First-principles data

formula & symmetry & system & method & shortest interatomic distance to Ni at the core in charge state 0 [Å] & net atomic charge of Ni at the dislocation core from Löwdin population analysis, charge state 0 [e] & distance from the dislocation core center to the most stable site, q = 0 [Å] & ΔV/V (Voronoi) of its most favorable site in the clean core (q = 0) [%] \\
\hline
SiC & P6$_3$mc, no. 186 & interstitial Ni at the C core of the Frank partial of vacancy type, 4H, 1/4[0001] Burgers vector, ⟨11-20⟩ line, (0001) fault, lowest core configuration found, one defect per 12.3 Å of dislocation line & r²SCAN & 2.00 & 0.74 & 1.4 & 1.8 \\